{"formula": "tetragonal LaOTeS2", "sg": "P4/nmm", "xc": "r2SCAN", "unscreened plasma energy of free electrons [eV]": 5.92, "least unscreened plasma energy over polarisations [eV]": 0.15, "lowest plasmon [eV]": 3.45, "width of clear window above plasmon [eV]": 0.00, "plasmonic quality −ε1/ε2 at 633 nm": 0.91, "sunlight absorbed by an opaque piece [%]": 37}
{"formula": "cubic WMoCr4", "sg": "F-43m", "xc": "r2SCAN", "unscreened plasma energy of free electrons [eV]": 3.50, "lowest plasmon [eV]": 10.64, "sunlight absorbed by an opaque piece [%]": 37, "daylight through a 10 nm film [%]": 11, "mean interband ε2 from 800 to 2500 nm": 49}
{"formula": "orthorhombic AuSn", "sg": "Fddd", "xc": "r2SCAN", "unscreened plasma energy of free electrons [eV]": 8.20, "least unscreened plasma energy over polarisations [eV]": 7.77, "lowest plasmon [eV]": 10.69, "plasmonic quality −ε1/ε2 at 633 nm": 1.2, "sunlight absorbed by an opaque piece [%]": 16, "daylight through a 10 nm film [%]": 18}
{"formula": "tetragonal TiV2Sn", "sg": "P42/mmc", "xc": "r2SCAN", "unscreened plasma energy of free electrons [eV]": 1.79, "lowest plasmon [eV]": 17.25, "sunlight absorbed by an opaque piece [%]": 44, "daylight through a 10 nm film [%]": 20, "mean interband ε2 from 800 to 2500 nm": 36}
{"formula": "tetragonal BaAg2SnGe", "sg": "I4mm", "xc": "r2SCAN", "unscreened plasma energy of free electrons [eV]": 5.12, "least unscreened plasma energy over polarisations [eV]": 4.61, "lowest plasmon [eV]": 11.37, "sunlight absorbed by an opaque piece [%]": 48, "daylight through a 10 nm film [%]": 35, "width of hyperbolic range [eV]": 0.00}
{"formula": "trigonal Zr2Cu3AuAl2", "sg": "P3m1", "xc": "r2SCAN", "unscreened plasma energy of free electrons [eV]": 3.34, "least unscreened plasma energy over polarisations [eV]": 3.07, "lowest plasmon [eV]": 14.41, "sunlight absorbed by an opaque piece [%]": 50, "daylight through a 10 nm film [%]": 21, "width of hyperbolic range [eV]": 0.00}
{"formula": "orthorhombic Sc6MgIn5", "sg": "Immm", "xc": "r2SCAN", "unscreened plasma energy of free electrons [eV]": 2.83, "least unscreened plasma energy over polarisations [eV]": 2.73, "lowest plasmon [eV]": 12.60, "plasmonic quality −ε1/ε2 at 633 nm": 0.09, "sunlight absorbed by an opaque piece [%]": 44, "daylight through a 10 nm film [%]": 24}
{"formula": "tetragonal LaPdPtGe2", "sg": "P4/nmm", "xc": "r2SCAN", "unscreened plasma energy of free electrons [eV]": 4.40, "least unscreened plasma energy over polarisations [eV]": 2.18, "lowest plasmon [eV]": 13.09, "plasmonic quality −ε1/ε2 at 633 nm": 0.29, "sunlight absorbed by an opaque piece [%]": 42, "daylight through a 10 nm film [%]": 39}
{"formula": "LaIr4Ga", "sg": "P6/mmm", "xc": "r2SCAN", "unscreened plasma energy of free electrons [eV]": 3.47, "least unscreened plasma energy over polarisations [eV]": 3.09, "lowest plasmon [eV]": 13.40, "plasmonic quality −ε1/ε2 at 633 nm": 0.16, "sunlight absorbed by an opaque piece [%]": 38, "daylight through a 10 nm film [%]": 21}
{"formula": "cubic CaNi4Sn12", "sg": "Im-3", "xc": "r2SCAN", "unscreened plasma energy of free electrons [eV]": 3.47, "lowest plasmon [eV]": 14.16, "plasmonic quality −ε1/ε2 at 633 nm": 0.31, "sunlight absorbed by an opaque piece [%]": 31, "daylight through a 10 nm film [%]": 14, "mean interband ε2 from 800 to 2500 nm": 61}
{"formula": "Ca2Pt4InGa3", "sg": "P-4m2", "xc": "r2SCAN", "unscreened plasma energy of free electrons [eV]": 4.04, "least unscreened plasma energy over polarisations [eV]": 3.55, "lowest plasmon [eV]": 12.62, "plasmonic quality −ε1/ε2 at 633 nm": 0.71, "sunlight absorbed by an opaque piece [%]": 34, "daylight through a 10 nm film [%]": 32}
{"formula": "orthorhombic Hf6RhZn5", "sg": "Immm", "xc": "r2SCAN", "unscreened plasma energy of free electrons [eV]": 2.29, "least unscreened plasma energy over polarisations [eV]": 2.18, "lowest plasmon [eV]": 15.29, "sunlight absorbed by an opaque piece [%]": 43, "daylight through a 10 nm film [%]": 21, "width of hyperbolic range [eV]": 0.00}
{"formula": "tetragonal CaNi2Ge2", "sg": "I4/mmm", "xc": "r2SCAN", "unscreened plasma energy of free electrons [eV]": 5.34, "lowest plasmon [eV]": 16.06, "plasmonic quality −ε1/ε2 at 633 nm": 0.20, "sunlight absorbed by an opaque piece [%]": 41, "daylight through a 10 nm film [%]": 45, "width of hyperbolic range [eV]": 0.00}
{"formula": "monoclinic Ca3AgZn3", "sg": "C2/m", "xc": "r2SCAN", "unscreened plasma energy of free electrons [eV]": 4.01, "least unscreened plasma energy over polarisations [eV]": 2.92, "lowest plasmon [eV]": 10.64, "plasmonic quality −ε1/ε2 at 633 nm": 1.3, "sunlight absorbed by an opaque piece [%]": 25, "daylight through a 10 nm film [%]": 41}
{"formula": "cubic CoRhGaAl", "sg": "F-43m", "xc": "r2SCAN", "unscreened plasma energy of free electrons [eV]": 4.69, "lowest plasmon [eV]": 19.84, "plasmonic quality −ε1/ε2 at 633 nm": 0.19, "sunlight absorbed by an opaque piece [%]": 46, "daylight through a 10 nm film [%]": 28, "mean interband ε2 from 800 to 2500 nm": 18}
{"formula": "rhombohedral Y2SiTe", "sg": "R-3m", "xc": "r2SCAN+rVV10", "unscreened plasma energy of free electrons [eV]": 1.92, "least unscreened plasma energy over polarisations [eV]": 1.74, "lowest plasmon [eV]": 15.22, "sunlight absorbed by an opaque piece [%]": 61, "daylight through a 10 nm film [%]": 41, "width of hyperbolic range [eV]": 0.00}
{"formula": "Ta5RuPt4", "sg": "P4/mmm", "xc": "r2SCAN", "unscreened plasma energy of free electrons [eV]": 5.69, "least unscreened plasma energy over polarisations [eV]": 3.81, "lowest plasmon [eV]": 14.30, "plasmonic quality −ε1/ε2 at 633 nm": 0.14, "sunlight absorbed by an opaque piece [%]": 36, "daylight through a 10 nm film [%]": 16}
{"formula": "tetragonal CaAlSi", "sg": "I41md", "xc": "r2SCAN", "unscreened plasma energy of free electrons [eV]": 3.98, "least unscreened plasma energy over polarisations [eV]": 3.60, "lowest plasmon [eV]": 14.08, "sunlight absorbed by an opaque piece [%]": 55, "daylight through a 10 nm film [%]": 37, "width of hyperbolic range [eV]": 0.00}
{"formula": "hexagonal YRh6Ge3Si", "sg": "P-6m2", "xc": "r2SCAN", "unscreened plasma energy of free electrons [eV]": 3.25, "least unscreened plasma energy over polarisations [eV]": 3.15, "lowest plasmon [eV]": 19.75, "sunlight absorbed by an opaque piece [%]": 45, "daylight through a 10 nm film [%]": 24, "width of hyperbolic range [eV]": 0.00}
{"formula": "tetragonal TaPd9In2", "sg": "P4/mmm", "xc": "r2SCAN", "unscreened plasma energy of free electrons [eV]": 3.17, "least unscreened plasma energy over polarisations [eV]": 2.40, "plasmonic quality −ε1/ε2 at 633 nm": 0.07, "sunlight absorbed by an opaque piece [%]": 38, "daylight through a 10 nm film [%]": 13, "width of hyperbolic range [eV]": 0.00}
{"formula": "tetragonal TiVAl6", "sg": "P4/mmm", "xc": "r2SCAN", "unscreened plasma energy of free electrons [eV]": 4.58, "least unscreened plasma energy over polarisations [eV]": 4.46, "lowest plasmon [eV]": 16.79, "sunlight absorbed by an opaque piece [%]": 42, "daylight through a 10 nm film [%]": 22, "width of hyperbolic range [eV]": 0.00}
{"formula": "rhombohedral Li8Hg3", "sg": "R-3m", "xc": "r2SCAN", "unscreened plasma energy of free electrons [eV]": 5.79, "least unscreened plasma energy over polarisations [eV]": 5.51, "lowest plasmon [eV]": 7.40, "plasmonic quality −ε1/ε2 at 633 nm": 4.5, "sunlight absorbed by an opaque piece [%]": 13, "daylight through a 10 nm film [%]": 57}
{"formula": "LuNiAl2", "sg": "Cmcm", "xc": "r2SCAN", "unscreened plasma energy of free electrons [eV]": 4.17, "least unscreened plasma energy over polarisations [eV]": 3.26, "lowest plasmon [eV]": 15.64, "plasmonic quality −ε1/ε2 at 633 nm": 0.11, "sunlight absorbed by an opaque piece [%]": 42, "daylight through a 10 nm film [%]": 23}
{"formula": "tetragonal Pd2PtGa", "sg": "P4/mmm", "xc": "r2SCAN", "unscreened plasma energy of free electrons [eV]": 4.91, "least unscreened plasma energy over polarisations [eV]": 4.84, "plasmonic quality −ε1/ε2 at 633 nm": 0.07, "sunlight absorbed by an opaque piece [%]": 38, "daylight through a 10 nm film [%]": 13, "width of hyperbolic range [eV]": 0.00}
{"formula": "HfCu4Si2", "sg": "P42/mnm", "xc": "r2SCAN", "unscreened plasma energy of free electrons [eV]": 4.22, "least unscreened plasma energy over polarisations [eV]": 4.14, "lowest plasmon [eV]": 17.64, "sunlight absorbed by an opaque piece [%]": 43, "daylight through a 10 nm film [%]": 30, "width of hyperbolic range [eV]": 0.00}
{"formula": "tetragonal Au2Ga3Al", "sg": "P-4m2", "xc": "r2SCAN", "unscreened plasma energy of free electrons [eV]": 7.48, "least unscreened plasma energy over polarisations [eV]": 7.26, "lowest plasmon [eV]": 14.83, "plasmonic quality −ε1/ε2 at 633 nm": 0.35, "sunlight absorbed by an opaque piece [%]": 28, "daylight through a 10 nm film [%]": 24}
{"formula": "orthorhombic LiPd6Be5", "sg": "Immm", "xc": "r2SCAN", "unscreened plasma energy of free electrons [eV]": 5.98, "least unscreened plasma energy over polarisations [eV]": 5.71, "lowest plasmon [eV]": 15.96, "plasmonic quality −ε1/ε2 at 633 nm": 0.39, "sunlight absorbed by an opaque piece [%]": 35, "daylight through a 10 nm film [%]": 30}
{"formula": "cubic VMnRuAl", "sg": "F-43m", "xc": "r2SCAN", "unscreened plasma energy of free electrons [eV]": 3.32, "lowest plasmon [eV]": 20.14, "sunlight absorbed by an opaque piece [%]": 43, "daylight through a 10 nm film [%]": 16, "mean interband ε2 from 800 to 2500 nm": 31}
{"formula": "hexagonal GdCd3", "sg": "P63/mmc", "xc": "r2SCAN", "unscreened plasma energy of free electrons [eV]": 3.97, "lowest plasmon [eV]": 10.54, "plasmonic quality −ε1/ε2 at 633 nm": 0.34, "sunlight absorbed by an opaque piece [%]": 35, "daylight through a 10 nm film [%]": 29, "width of hyperbolic range [eV]": 0.00}
{"formula": "tetragonal Ca6ZnGa", "sg": "I4/mmm", "xc": "r2SCAN", "unscreened plasma energy of free electrons [eV]": 3.36, "least unscreened plasma energy over polarisations [eV]": 2.81, "lowest plasmon [eV]": 10.11, "plasmonic quality −ε1/ε2 at 633 nm": 1.7, "sunlight absorbed by an opaque piece [%]": 29, "daylight through a 10 nm film [%]": 59}
{"formula": "tetragonal SrSc4Ag5", "sg": "P4/mmm", "xc": "r2SCAN", "unscreened plasma energy of free electrons [eV]": 4.18, "least unscreened plasma energy over polarisations [eV]": 2.76, "lowest plasmon [eV]": 10.85, "plasmonic quality −ε1/ε2 at 633 nm": 0.29, "sunlight absorbed by an opaque piece [%]": 40, "daylight through a 10 nm film [%]": 48}
{"formula": "TiCuAuAl", "sg": "F-43m", "xc": "r2SCAN", "unscreened plasma energy of free electrons [eV]": 4.38, "lowest plasmon [eV]": 14.57, "sunlight absorbed by an opaque piece [%]": 51, "daylight through a 10 nm film [%]": 39, "mean interband ε2 from 800 to 2500 nm": 22}